compound & space group & case & method & remark & surface energy per unit area [J m⁻²] \\
\hline
ordered Mg$_{0.4}$Zn$_{0.6}$Se(100) slab & I$\bar{4}$m2, No. 119 & 4.1 Å film & DFT-HSE06 & - & 0.32 \\
CrRu3 & P-6m2 & (11-20) surface, 5.3 Å film & DFT-PBEsol & - & 3.40 \\
Cu$_2$Pd$_5$Ti(100) slab & I4/mmm, No. 139 & 9.8 Å film & r²SCAN+SOC & doubtful: it includes the strain energy of another functional's geometry & 1.83 \\
In$_5$Ir$_2$(001) slab & C2/c, No. 15 & 11.4 Å film & DFT-PBEsol & - & 1.29 \\
CuLaO$_3$(100) slab & Pbcm, No. 57 & 8.0 Å film & r²SCAN+D3(BJ) & - & 1.06 \\
Pt$_3$YP(100) slab & I4mm, No. 107 & 7.9 Å film & MS1 & doubtful: it includes the strain energy of another functional's geometry & 1.63 \\
ScY$_2$N$_3$(11$\bar{2}$0) slab & P$\bar{3}$m1, No. 164 & 10.0 Å film & DFT-PBEsol & - & 2.29 \\
ordered Cd$_{0.5}$Zn$_{0.5}$S(100) slab & P$\bar{4}$m2, No. 115 & 5.9 Å film & PET-OMat-S (machine-learned potential) & - & 0.40 \\